DFT results

DFT (r2SCAN) gives the (0001) facet of C14 NbMn2 (outermost layer Nb, subsurface Mn and, on the other side, outermost layer 3 Mn, subsurface Nb) an average surface energy of 2.60 J/m² and an isotropic part of the mean tensile surface stress of 1.0 N/m.
r2SCAN+rVV10 predicts that the (011) facet of copper tin telluride Cu2SnTe3 [#44] (outermost layer Te, subsurface Sn and, on the other side, outermost layer Cu, subsurface Te) has an average surface energy of 0.49 J/m² and an isotropic part of the mean tensile surface stress of 0.5 N/m.
r2SCAN+rVV10 predicts that the (110) facet of Cu2HgGeTe3S [#8] (outermost layer Te, subsurface Cu and, on the other side, outermost layer Hg, subsurface Te) has an average surface energy of 0.54 J/m² and an isotropic part of the mean tensile surface stress of 0.8 N/m.
DFT (r2SCAN) gives the (001) facet of vanadium chromium aluminum boride VCr2AlB4 [#47] (outermost layer Al, subsurface Cr and, on the other side, outermost layer Cr, subsurface B) an average surface energy of 2.32 J/m² and an isotropic part of the mean tensile surface stress of -0.1 N/m.
DFT (r2SCAN) predicts that the (101) facet of lanthanum platinum germanide LaPtGe [#109] (outermost layer La, subsurface Pt and, on the other side, outermost layer La, subsurface Ge) has an average surface energy of 1.24 J/m² and an isotropic part of the mean tensile surface stress of 0.8 N/m.
r2SCAN+rVV10 gives the (11-1) facet of Cu2HgSiTe3Se [#8] (outermost layer a half layer of Hg, subsurface Se and, on the other side, outermost layer a half layer of Hg, subsurface Te) an average surface energy of 0.48 J/m² and an isotropic part of the mean tensile surface stress of -0.2 N/m.
DFT (r2SCAN) gives the (001) surface of Mg2Cu [Fddd] (ending in Mg over 2 Cu and, on the other side, ending in 2 Mg over Mg) an average surface energy of 1.08 J/m² and an isotropic part of the mean tensile surface stress of 0.5 N/m.
DFT (r2SCAN) predicts that the (001) facet of ordered BaIn0.5Ga2Al1.5 [#115] (outermost layer a half layer of Ba, subsurface Al and, on the other side, outermost layer a half layer of Ba, subsurface Ga) has an average surface energy of 1.00 J/m² and an isotropic part of the mean tensile surface stress of 0.8 N/m.
DFT (r2SCAN) predicts that the (20-1) facet of Cu2ZnGeTeS3 [#8] (outermost layer Cu2TeS, subsurface Zn and, on the other side, outermost layer Ge, subsurface 2 S) has an average surface energy of 0.46 J/m² and an isotropic part of the mean tensile surface stress of 1.0 N/m.
DFT (r2SCAN) predicts that the (110) surface of CdPd3O4 [Pm-3n] (ending in Pd over CdO2 and, on the other side, ending in PdO2 over Pd) has an average surface energy of 1.66 J/m² and an isotropic part of the mean tensile surface stress of -0.2 N/m.
DFT (r2SCAN) predicts that the (10-10) facet of zirconium iron phosphide ZrFe6P4 [#187] (outermost layer a half layer of Fe, subsurface 2 Fe and, on the other side, outermost layer a half layer of Fe, subsurface 2 P) has an average surface energy of 1.92 J/m² and an isotropic part of the mean tensile surface stress of 0.6 N/m.
DFT (r2SCAN) predicts that the (10-11) facet of barium calcium platinum boride Ba2CaPt7B2 [#166] (outermost layer Ca, subsurface Pt and, on the other side, outermost layer Pt, subsurface Ba) has an average surface energy of 1.31 J/m² and an isotropic part of the mean tensile surface stress of 2.5 N/m.